Computed values

## amorphous indium gallium zinc oxide (In:Ga:Zn = 2:3:1 in atomic ratio) with interstitial fluorine, site where it relaxes to a fluoride ion in charge state -1, F coordinated to two Ga atoms at 1.99 and 1.99 Å, EF at the CBM, relative to ½F2
r2SCAN meta-GGA results
remark: a learned potential made the glass; not checked against measurements; one site in one model; may include the glass's own relaxation
formation energy at charge -1: -3.24 eV

## antipolar orthorhombic (Pbca) HfO2 with La on 12.5% of the cation sites and compensating vacancies on 3.12% of the O sites, clamped to the polar phase's (111) plane at 0% biaxial strain, in its own lowest orientation, one quasi-random Hf28La4O62 cell
DFT (PBEsol) results
remark: not checked against measurements
energy referenced to the polar Pca21 film: -1.4 meV per formula unit

## reaction Mo(C6H6)2* → Mo(cyclo[CCHCHCHCHCH])(C6H6)* + H* on Mo/N-terminated β-Mo2N(001)
optB88-vdW//rev-vdW-DF2 results
remark: the same calculation in rev-vdW-DF2 missed its lab check; an adsorbed state has a lower form, perhaps behind a barrier
ETS − EIS, with the adsorbed reactant as initial state: 0.30 eV

## Pt2Si [I4/mmm], free-standing 0.45 nm diameter [100] nanowire, 4 atoms per repeat, as Pt2Si2, 300 K, current along the wire
r2SCAN meta-GGA results
remark: not checked against measurements; gapped, so only thermal carriers conduct and the value is very unsure
ballistic conductance Gb: 0.678 G₀
Sharvin conductance per unit area: 0.335 ×10¹⁵ S/m²
ballistic conductance per unit area relative to bulk: 0.674
conductivity relative to bulk at the same constant relaxation time: 0.238

## amorphous indium zinc oxide with an atomic In:Zn ratio of 1:3, Zn atom (bonded to 4 O; 3.19 Å from the defect) (the higher in shift of 2 such) at interstitial H (charge -1; as a hydroxyl; nearest metals Zn at 2.4 Å, Zn at 2.7 Å, Zn at 2.7 Å, In at 2.8 Å and In at 2.9 Å)
r2SCAN meta-GGA results
remark: not checked against measurements; a learned potential made the glass; it may ionize in a larger cell; metals trap two of the electrons, and in HSE06 such forms are almost never as stable as charge +1; includes a lasting rearrangement of the glass; without the cell's charged background, about 0.2 eV higher per unit of positive charge; with the core hole its sign may differ
initial-state zinc 1s core-electron binding energy minus its mean value in the film without defects: -0.16 eV
Zn 1s binding energy shift in the initial-state approximation, relative to the same atom without the defect: 0.02 eV

## 4H-SiC, B-B pair (B_{C}–B_{Si}), 4H polytype, charge 0, on the C site with 4 Si at 1.89 Å and the Si site with 4 C at 1.89 to 1.90 Å, atom: C with 1 B at 1.64 Å and 3 Si at 1.92 to 1.93 Å, 1.6 Å from the defect
r2SCAN ΔSCF results
remark: such values missed their lab check
C 1s XPS chemical shift vs. the equivalent site in the defect-free crystal: 0.28 eV
ΔEB(C 1s) relative to the perfect-crystal C site average: 0.30 eV
C 1s BE shift due to initial-state effects, relative to the same lattice site in the pristine bulk: 0.40 eV
core-hole screening component of the carbon 1s XPS chemical shift vs. the same crystallographic site in the defect-free crystal: -0.12 eV

## cubic Ir [Fm-3m], cleavage along a (111) plane doped with Pt at Ir sites, Pt areal density 3.91 nm⁻², i.e. 1 per 4 in-plane primitive cells, uncharged cell, interlayer spacing 2.22 Å at the cut
r2SCAN meta-GGA results
remark: not checked against measurements
W_sep(with Pt) − W_sep(pure) per Pt atom for rigid cleavage: -0.55 eV
σ_max of the rigid traction–separation curve: 39.3 GPa
relative shift of the maximum traction from the pure-crystal value: -7.4 %

## amorphous 3:2:1 indium-gallium-zinc oxide, O atom (bonded to 2 In and 1 Ga; 2.31 Å from the defect) at interstitial H (charge -1; as a hydroxyl; nearest metals Ga at 2.6 Å, Ga at 2.6 Å, In at 2.6 Å, Ga at 2.6 Å and In at 2.7 Å)
r2SCAN meta-GGA results
remark: not checked against measurements; a learned potential made the glass; it may ionize in a larger cell; metals trap two of the electrons, and in HSE06 such forms are almost never as stable as charge +1; without the cell's charged background, about 0.2 eV higher per unit of positive charge; with the core hole its sign may differ
initial-state oxygen 1s core-electron binding energy minus its mean value in the film without defects: -0.30 eV
O 1s binding energy shift in the initial-state approximation, relative to the same atom without the defect: -0.08 eV

## Ni2AuSn4 [R-3m], (11-20) top surface, current along [1-100], single crystal with fully diffuse surfaces
r2SCAN + a Boltzmann size-effect model results
remark: not checked against measurements; its bulk resistivity comes from a calculation that missed its lab check
thin-film resistivity at 295 K and 5 nm thickness: 15.9 μΩ·cm
thin-film resistivity at 295 K and 10 nm thickness: 12.4 μΩ·cm
thin-film resistivity at 295 K and 20 nm thickness: 10.3 μΩ·cm

## indium gallium zinc oxide (InGaZnO4), O PKA, layered, Ga/Zn ordering, b < a < c, PKA with 1 Ga and 3 In nearest neighbours, 182 atoms at 0 K, fired in the [-0.05 1 0.05] direction, 39° from the closest bond, track passing 0.5 Å from the O atom 3.3 Å ahead, one simulation of a 15.7 eV kick
PBEsol on r2SCAN geometries results
remark: not checked against measurements; may be off, as a trajectory didn't conserve energy well; may depend on the k-points and the cell's size
maximum potential energy along the trajectory relative to the perfect crystal: 10.06 eV

## the gas-phase protolysis SnH(CH3)3 + H2 → SnH2(CH3)2 + CH4
transition-state theory with Eckart tunneling on ωB97M-V//ωB97X-D3(BJ) results
remark: this method missed its lab check on rates
log₁₀[k∞(100 °C)/(cm³ molec⁻¹ s⁻¹)]: -48.4
log₁₀[k∞(200 °C)/(cm³ molec⁻¹ s⁻¹)]: -41.5
log₁₀[k∞(300 °C)/(cm³ molec⁻¹ s⁻¹)]: -36.5
log₁₀[k∞(400 °C)/(cm³ molec⁻¹ s⁻¹)]: -32.9

## bixbyite Y2O3, F-Zr pair (F_{O}–Zr_{Y}), net charge -2, at the Y lattice position having 6 O atoms 2.25 to 2.33 Å away
r2SCAN meta-GGA results
remark: such values missed their lab check; the ground state's spin is unsure
initial-state O 1s BE shift vs. pristine bulk (one atom, 2.2 Å from defect center): -0.06 eV
initial-state O 1s BE shift vs. pristine bulk (one atom, 2.6 Å from defect center): -0.81 eV
initial-state O 1s BE shift vs. pristine bulk (one atom, 3.1 Å from defect center): -0.14 eV
initial-state O 1s BE shift vs. pristine bulk (one atom, 3.3 Å from defect center): -0.66 eV
initial-state O 1s BE shift vs. pristine bulk (one atom, 3.5 Å from defect center): -0.75 eV
initial-state O 1s BE shift vs. pristine bulk (one atom, 3.6 Å from defect center): -0.67 eV

## reconstructed F-terminated a-Al2O3 surface, one impact of a neutral 15 eV Ar atom, incidence: normal, impact parameters: 1.32 Å (F, 0.7 Å above origin) and 1.45 Å (Al, 0.5 Å below origin), slab temperature: 0 K, depth origin: topmost host atom, positive downward
r2SCAN molecular dynamics results
remark: one trajectory, not a mean; a learned potential made the glass
Ek(slab) after 1.3 fs: 0.00 eV
Ek(slab) after 8.9 fs: 0.00 eV
Ek(slab) after 16.7 fs: 0.06 eV
Ek(slab) after 24.9 fs: 1.26 eV
Ek(slab) after 34.3 fs: 4.00 eV
Ek(slab) after 44.7 fs: 4.20 eV

## amorphous In2O3, O atom (neighbours In at 2.05 Å (which has 4 O), In at 2.09 Å (5 O), In at 2.10 Å (6 O); 2.91 Å from the defect) at an O vacancy (charge 0; the missing O was bonded to 4 In; nearest metals In at 1.9 Å, In at 2.1 Å, In at 2.3 Å, In at 2.8 Å and In at 3.9 Å)
LAK on r2SCAN geometries results
remark: such values missed their lab check; a learned potential made the glass; the structure isn't a minimum in HSE06; it may ionize in a larger cell; the sign means little, as η is near 1
¹⁷O QCC (C_Q): -4.17 MHz
quadrupolar asymmetry: 0.92

## cubic nickel silicide (Ni3Si) [Pm-3m], Os at an interstitial site (Os_{i})
RPBE on r2SCAN geometries results
remark: not checked against measurements; it pushes an atom of Ni off its site
E_sol(Os) vs. bulk Os: 4.28 eV

## I-covered Rh(100) at a coverage of 3.5 I atoms/nm², starting from the clean surface, reaction I(g) → I(surface), in-plane supercell area: 1.15 nm2
rev-vdW-DF2//r2SCAN+rVV10 results
remark: r2SCAN+rVV10 missed its lab check; r2SCAN+rVV10's magnetism here may be an artefact
coverage-averaged reaction energy, 0 → this coverage: -3.77 eV

## slab model of the orthorhombic Pca21 Hf0.5Zr0.5O2 (001) surface (free-standing, 6 cation layers), polar axis along c, alternating Hf/Zr layers, uptake of 1 HF per 26 Å² on each face, face polarity labels taken from the as-cut slab
one-shot HSE06 on r2SCAN+rVV10 orbitals and geometries results
remark: not checked against measurements; the film left that phase as it relaxed, and what it became depends on the search; rough, as the bare film leaves this phase
[E(slab + n HF) − E(bare slab) − n E(HF)]/n: -2.180 eV

## short-circuited Re(0001)/wurtzite Zn0.67Mg0.33O(0001)/Re(0001) capacitor, 8 cation planes across the film, ordered cation sublattice with zigzag chains of the minority species, film's in-plane lattice imposed on hcp Re, no domain walls
r2SCAN+rVV10 results
remark: not checked against measurements; an interface reacted
out-of-plane lattice strain in the center of the film relative to bulk under the same in-plane strain: 0.2 %

## amorphous 1:3:6 indium-gallium-zinc oxide, O atom (bonded to 3 Ga at 1.86 to 2.00 Å), pristine, quenched model 5
HSE06 on r2SCAN geometries results
remark: such values missed their lab check; a learned potential made the glass
¹⁷O QCC (C_Q): 3.82 MHz

## AlCl3* → AlCl2* + Cl* on Al/Ni-terminated NiAl(110) with 3.2 preadsorbed PF3 per nm², periodic surface cell of 0.94 square nanometres
harmonic transition-state theory on optB88-vdW//rev-vdW-DF2 results
remark: the same calculation in rev-vdW-DF2 missed its lab check on clean surfaces' barriers; may be too fast, as any rise to the separated fragments isn't counted
log10(kf/s⁻¹) at 200 °C: 9.9
log10(kf/s⁻¹) at 300 °C: 10.5
log10(kf/s⁻¹) at 400 °C: 10.9
log10 of the reactive sticking probability at 300 °C, assuming no blocking by the layer: 0.0

## siloxane-terminated α-quartz SiO2(0001), bare, etch step (*O)4Si + H2O(g) → (*O)3Si(OH) + *OH (H2O breaking the Si-O back bond), lateral cell size: 1.44 nm²
HSE06-D3(BJ)//r2SCAN+rVV10 results
remark: not checked against measurements
ΔE_rxn (separated reactants → product, best site found): -0.63 eV

## SiO2 film on the Si(001) substrate, added S atom (bonded to 2 Si at 2.08 to 2.42 Å with an angle of 64°; 0.2 Å into the amorphous SiO2 from the interface) at a Si dangling bond (backed by three Si, a model of the Pb1 centre) with added S (charge 0; spin moment 1 μB; 0.3 Å into the Si from the interface) in a stack
HSE06 hybrid DFT results
remark: one small model of the interface
ground-state S partial charge from intrinsic atomic orbitals: -0.36 e

## SiMe3(NMe2) adsorbed on β-Si3N4(0001) with 6.0 Cl and 6.0 NH per nm², molecular adsorption, coverage 0.67 nm⁻²
ωB97M-V//r2SCAN+rVV10 results
remark: not checked against measurements
adsorption energy E_ads (negative = exothermic): -0.47 eV

## amorphous HfO2 on amorphous Al2O3, O atom (bonded to 3 Al at 1.76 to 1.89 Å; 2.3 Å from the defect's centre; 1.9 Å into the amorphous Al2O3 from the interface) at an O vacancy (charge 0; 0.1 Å into the amorphous Al2O3 from the interface) in a stack
r2SCAN ΔSCF on HSE06 geometries results
remark: atoms' shifts narrowly missed their lab check; one small model of the interface; a lower structure may be missing
O 1s chemical shift from the average binding energy in the bulk-like region of the amorphous Al2O3 in the absence of the defect: -0.22 eV